Calculated properties

tetragonal (P42/nmc) ZrO2 with uncompensated vacancies on 3.12% of the O sites, clamped to the polar phase's (111) plane at -2% biaxial strain, in its own lowest orientation, Zr32O62 cell; GGA-PBEsol (remark: not checked against measurements); short lattice constant of the pseudocubic cell 5.064 Å; intermediate pseudocubic lattice constant 5.080 Å; longest pseudocubic axis 5.160 Å
barium-doped tetragonal ZrO2 (space group P42/nmc) with Ba on 3.12% of its cation sites and compensating vacancies on 1.56% of its O sites, epitaxially strained to the (111) plane of the polar phase at -2% biaxial strain, in its own lowest-energy orientation, single Zr31BaO63 SQS; DFT-LDA (remark: not checked against measurements; the tetragonal cell is distorted, and is tetragonal only on average); short lattice constant of the pseudocubic cell 5.047 Å; intermediate pseudocubic lattice constant 5.052 Å; longest pseudocubic axis 5.135 Å
magnesium-doped tetragonal Hf0.5Zr0.5O2 (space group P42/nmc) with Mg on 3.12% of its cation sites and compensating vacancies on 1.56% of its O sites, epitaxially strained to the (001) plane of the polar phase at 0% biaxial strain, in its own lowest-energy orientation, single Zr16Hf15MgO63 SQS; r2SCAN+rVV10 (remark: not checked against measurements); short lattice constant of the pseudocubic cell 5.038 Å; intermediate pseudocubic lattice constant 5.065 Å; longest pseudocubic axis 5.241 Å
yttrium-doped tetragonal ZrO2 (space group P42/nmc) with Y on 6.25% of its cation sites and compensating vacancies on 1.56% of its O sites, epitaxially strained to the (111) plane of the polar phase at +2% biaxial strain, in its own lowest-energy orientation, single Zr30Y2O63 SQS; GGA-PBEsol (remark: not checked against measurements; the tetragonal cell is distorted, and is tetragonal only on average); short lattice constant of the pseudocubic cell 5.119 Å; intermediate pseudocubic lattice constant 5.128 Å; longest pseudocubic axis 5.222 Å
t-ZrO2 (space group P42/nmc) with 6.25% Si on cation sites and 3.12% uncompensated V_O per O site, zero pressure, one Zr30Si2O62 SQS; r²SCAN (remark: not checked against measurements); short lattice constant of the pseudocubic cell 5.069 Å; intermediate pseudocubic lattice constant 5.072 Å; longest pseudocubic axis 5.202 Å
tetragonal (P42/nmc) Hf0.5Zr0.5O2 with Al on 6.25% of the cation sites and Ta on 6.25% of the cation sites, clamped to the polar phase's (001) plane at +2% biaxial strain, in its own lowest orientation, one quasi-random Hf14Zr14Al2Ta2O64 cell; r²SCAN (remark: not checked against measurements; the tetragonal cell is distorted, and is tetragonal only on average); short lattice constant of the pseudocubic cell 5.035 Å; intermediate pseudocubic lattice constant 5.110 Å; longest pseudocubic axis 5.379 Å
Si-doped tetragonal HfO2 (P42/nmc) with 6.25% of the cation sites substituted, epitaxially strained to the (111) plane of the polar phase at 0% biaxial strain, in its own lowest-energy orientation, single Hf30Si2O64 SQS; GGA-PBEsol (remark: not checked against measurements; the tetragonal cell is distorted, and is tetragonal only on average); short lattice constant of the pseudocubic cell 5.049 Å; intermediate pseudocubic lattice constant 5.068 Å; longest pseudocubic axis 5.206 Å
P42/nmc-phase HfO2 (tetragonal), polar-phase (101) in-plane lattice, ε∥ = +1%, this phase in its lowest-energy epitaxial orientation; GGA-PBEsol (remark: not checked against measurements); short lattice constant of the pseudocubic cell 5.046 Å; intermediate pseudocubic lattice constant 5.068 Å; longest pseudocubic axis 5.179 Å
strontium-doped tetragonal ZrO2 (space group P42/nmc) with Sr on 6.25% of its cation sites and compensating vacancies on 3.12% of its O sites, epitaxially strained to the (111) plane of the polar phase at 0% biaxial strain, in its own lowest-energy orientation, single Zr30Sr2O62 SQS; DFT-LDA (remark: not checked against measurements); short lattice constant of the pseudocubic cell 5.052 Å; intermediate pseudocubic lattice constant 5.082 Å; longest pseudocubic axis 5.129 Å
P21/c monoclinic phase of HfO2 with In dopants on 3.12% of cation sites and Ta co-dopants on 3.12%, zero pressure, one Hf30InTaO64 SQS; r²SCAN (remark: not checked against measurements); short lattice constant of the pseudocubic cell 5.112 Å; intermediate pseudocubic lattice constant 5.179 Å; longest pseudocubic axis 5.295 Å
t-ZrO2 (space group P42/nmc) with 6.25% Sn on cation sites and 3.12% uncompensated V_O per O site, zero pressure, one Zr30Sn2O62 SQS; GGA-PBEsol (remark: not checked against measurements); short lattice constant of the pseudocubic cell 5.079 Å; intermediate pseudocubic lattice constant 5.081 Å; longest pseudocubic axis 5.187 Å
tetragonal (P42/nmc) Hf0.5Zr0.5O2 with Ba on 3.12% of the cation sites and compensating vacancies on 1.56% of the O sites, clamped to the polar phase's (111) plane at +1% biaxial strain, in its own lowest orientation, one quasi-random Zr16Hf15BaO63 cell; DFT-LDA (remark: not checked against measurements; the tetragonal cell is distorted, and is tetragonal only on average); short lattice constant of the pseudocubic cell 5.079 Å; intermediate pseudocubic lattice constant 5.086 Å; longest pseudocubic axis 5.114 Å
antipolar orthorhombic (Pbca) Hf0.5Zr0.5O2 with Ga on 3.12% of the cation sites and F on 1.56% of the anion sites, stress-free, one quasi-random Zr16Hf15GaO63F cell; GGA-PBEsol (remark: not checked against measurements); short lattice constant of the pseudocubic cell 5.003 Å; intermediate pseudocubic lattice constant 5.055 Å; longest pseudocubic axis 5.229 Å
polar o-HfO2 with 6.25% of the cations replaced by Al and 1.56% of the O sites left vacant as compensation, epitaxially strained to the (111) plane of the polar phase at 0% biaxial strain, in its own lowest-energy orientation, single Hf30Al2O63 SQS; r2SCAN+rVV10 (remark: not checked against measurements); short lattice constant of the pseudocubic cell 4.998 Å; intermediate pseudocubic lattice constant 5.023 Å; longest pseudocubic axis 5.227 Å
polar orthorhombic (Pca21) ZrO2 with Sr on 3.12% of the cation sites and compensating vacancies on 1.56% of the O sites, clamped to the polar phase's (001) plane at 0% biaxial strain, in its own lowest orientation, one quasi-random Zr31SrO63 cell; DFT-LDA (remark: not checked against measurements); short lattice constant of the pseudocubic cell 5.021 Å; intermediate pseudocubic lattice constant 5.054 Å; longest pseudocubic axis 5.222 Å
Ge-substituted Hf0.5Zr0.5O2 (monoclinic, P21/c) with a Ge cation fraction of 6.25%, epitaxially strained to the (111) plane of the polar phase at -2% biaxial strain, in its own lowest-energy orientation, single Hf15Zr15Ge2O64 SQS; GGA-PBEsol (remark: not checked against measurements; the monoclinic phase is strongly distorted); short lattice constant of the pseudocubic cell 5.030 Å; intermediate pseudocubic lattice constant 5.134 Å; longest pseudocubic axis 5.344 Å
Ti-doped antipolar orthorhombic Pbca Hf0.5Zr0.5O2 with 6.25% of the cation sites occupied by Ti, epitaxially strained to the (001) plane of the polar phase at 0% biaxial strain, in its own lowest-energy orientation, single Hf15Zr15Ti2O64 SQS; GGA-PBEsol (remark: not checked against measurements); short lattice constant of the pseudocubic cell 4.989 Å; intermediate pseudocubic lattice constant 5.014 Å; longest pseudocubic axis 5.234 Å
barium-doped tetragonal HfO2 (space group P42/nmc) with Ba on 9.38% of its cation sites and compensating vacancies on 4.69% of its O sites, zero pressure, one Hf29Ba3O61 SQS; GGA-PBEsol (remark: not checked against measurements; the tetragonal cell is distorted, and is tetragonal only on average); short lattice constant of the pseudocubic cell 5.134 Å; intermediate pseudocubic lattice constant 5.147 Å; longest pseudocubic axis 5.170 Å
calcium-doped tetragonal HfO2 (space group P42/nmc) with Ca on 3.12% of its cation sites and compensating vacancies on 1.56% of its O sites, epitaxially strained to the (001) plane of the polar phase at 0% biaxial strain, in its own lowest-energy orientation, single Hf31CaO63 SQS; GGA-PBEsol (remark: not checked against measurements); short lattice constant of the pseudocubic cell 5.021 Å; intermediate pseudocubic lattice constant 5.058 Å; longest pseudocubic axis 5.232 Å
P21/c Hf0.75Zr0.25O2 with 12.5% of the cations replaced by La, charge-balanced by O vacancies at 3.12% site concentration, zero pressure, one Hf21Zr7La4O62 SQS; r2SCAN+rVV10 (remark: not checked against measurements); short lattice constant of the pseudocubic cell 5.185 Å; intermediate pseudocubic lattice constant 5.241 Å; longest pseudocubic axis 5.331 Å
yttrium and tantalum co-doped tetragonal-phase HfO2 (P42/nmc), at 3.12% and 3.12% of cation sites, respectively, zero pressure, one Hf30YTaO64 SQS; HSE (remark: not checked against measurements; the tetragonal cell is distorted, and is tetragonal only on average); short lattice constant of the pseudocubic cell 5.072 Å; intermediate pseudocubic lattice constant 5.077 Å; longest pseudocubic axis 5.200 Å
monoclinic (P21/c) Hf0.5Zr0.5O2 with Sc on 6.25% of the cation sites and compensating vacancies on 1.56% of the O sites, clamped to the polar phase's (111) plane at -2% biaxial strain, in its own lowest orientation, one quasi-random Hf15Zr15Sc2O63 cell; r2SCAN+rVV10 (remark: not checked against measurements; the monoclinic phase is strongly distorted); short lattice constant of the pseudocubic cell 5.053 Å; intermediate pseudocubic lattice constant 5.140 Å; longest pseudocubic axis 5.319 Å
monoclinic (P21/c) Hf0.5Zr0.5O2, clamped to the polar phase's (111) plane at +1% biaxial strain, in its own lowest orientation, one quasi-random Hf16Zr16O64 cell; r2SCAN+rVV10 (remark: not checked against measurements); short lattice constant of the pseudocubic cell 4.932 Å; intermediate pseudocubic lattice constant 5.082 Å; longest pseudocubic axis 5.299 Å
Hf0.5Zr0.5O2 in the monoclinic P21/c phase with cation-site fractions of 3.12% La and 3.12% Ga and a compensating O-site vacancy fraction of 1.56%, zero pressure, one Hf15Zr15LaGaO63 SQS; r2SCAN+rVV10 (remark: not checked against measurements); short lattice constant of the pseudocubic cell 5.119 Å; intermediate pseudocubic lattice constant 5.196 Å; longest pseudocubic axis 5.299 Å
P42/nmc-phase Hf0.25Zr0.75O2 (tetragonal), zero pressure, one Zr24Hf8O64 SQS; HSE; short lattice constant of the pseudocubic cell 5.070 Å; intermediate pseudocubic lattice constant 5.070 Å; longest pseudocubic axis 5.197 Å
monoclinic (P21/c) ZrO2 with N on 3.12% of the anion sites and H on 3.12% of the anion sites, Zr32O60N2H2 cell at its equilibrium lattice parameters; r²SCAN (remark: not checked against measurements); short lattice constant of the pseudocubic cell 5.165 Å; intermediate pseudocubic lattice constant 5.216 Å; longest pseudocubic axis 5.336 Å
antipolar Pbca polymorph of HfO2 co-substituted with aluminum (6.25% of metal sites) and silicon (3.12% of metal sites) and compensated by oxygen vacancies (1.56% of oxygen sites), zero pressure, one Hf29Al2SiO63 SQS; DFT-LDA (remark: not checked against measurements); short lattice constant of the pseudocubic cell 4.945 Å; intermediate pseudocubic lattice constant 4.986 Å; longest pseudocubic axis 5.120 Å
polar orthorhombic (Pca21) ZrO2 with Ce on 6.25% of the cation sites, epitaxially strained to the (111) plane of the polar phase at -3% biaxial strain, in its own lowest-energy orientation, single Zr30Ce2O64 SQS; r²SCAN (remark: not checked against measurements); short lattice constant of the pseudocubic cell 5.062 Å; intermediate pseudocubic lattice constant 5.085 Å; longest pseudocubic axis 5.230 Å
cadmium-doped tetragonal ZrO2 (space group P42/nmc) with Cd on 6.25% of its cation sites and compensating vacancies on 3.12% of its O sites, zero pressure, one Zr30Cd2O62 SQS; r2SCAN+rVV10 (remark: not checked against measurements); short lattice constant of the pseudocubic cell 5.096 Å; intermediate pseudocubic lattice constant 5.101 Å; longest pseudocubic axis 5.178 Å
HfO2 in the monoclinic P21/c phase with cation-site fractions of 12.5% Gd and 6.25% Ge and a compensating O-site vacancy fraction of 3.12%, zero pressure, one Hf26Gd4Ge2O62 SQS; HSE (remark: not checked against measurements; a more distorted form of the stress-free monoclinic phase is lower); short lattice constant of the pseudocubic cell 5.137 Å; intermediate pseudocubic lattice constant 5.190 Å; longest pseudocubic axis 5.365 Å
samarium-doped tetragonal HfO2 (space group P42/nmc) with Sm on 18.8% of its cation sites and compensating vacancies on 4.69% of its O sites, zero pressure, one Hf26Sm6O61 SQS; r2SCAN+rVV10 (remark: not checked against measurements; the tetragonal cell is distorted, and is tetragonal only on average; nearer to cubic than to tetragonal); short lattice constant of the pseudocubic cell 5.141 Å; intermediate pseudocubic lattice constant 5.142 Å; longest pseudocubic axis 5.150 Å
P21/c Hf0.5Zr0.5O2 with 3.12% of the cations replaced by Be, charge-balanced by O vacancies at 1.56% site concentration, epitaxially strained to the (001) plane of the polar phase at -2% biaxial strain, in its own lowest-energy orientation, single Zr16Hf15BeO63 SQS; GGA-PBEsol (remark: not checked against measurements); short lattice constant of the pseudocubic cell 4.932 Å; intermediate pseudocubic lattice constant 5.132 Å; longest pseudocubic axis 5.354 Å